{"compound": "Nd2O3", "space_group": "Ia-3", "system": "neutral missing O atom", "method": "DFT-r2SCAN", "remark": "4f moments left out", "net magnetic moment of the vacancy supercell relative to the pristine supercell [Bohr magnetons]": 0.00}